Calculated properties

reconstructed bare β-Si3N4(0001), one impact of a neutral 15 eV Ar atom, incidence along the surface normal, lateral distance 1.78 Å to the N atom 0.8 Å below the top and 0.46 Å to the Si atom 1.9 Å below the top, slab temperature 0 K, at peak projectile force / PBEsol on r²SCAN geometries (remark: not checked against measurements; one trajectory, not a mean) / potential energy (relative to the slab at rest and the projectile far away): 8.76 eV
gaseous Rh(CH3C(O)O)Cl2 / r²SCAN-D4//ωB97X-D3(BJ) / energy of the singlet relative to the triplet: 41.3 kJ/mol
corundum (aluminum(III) oxide), substitutional silver impurity at the aluminum site, defect charge +1, electron spin 1/2, point symmetry ~C1 / r²SCAN on HSE06 geometries / net spin on all the Ag atoms: 0.34 electrons / net spin on all the Al atoms: 0.00 electrons / net spin on all the O atoms: 0.66 electrons
Rh (fcc) sigma-9 (221)[1-10] symmetric tilt boundary containing Mo, one solute per 0.87 nm² of boundary area / r2SCAN meta-GGA (remark: this method missed its lab check) / segregation energy from a substitutional site in bulk Rh (negative if bound) (most stable site): -0.17 eV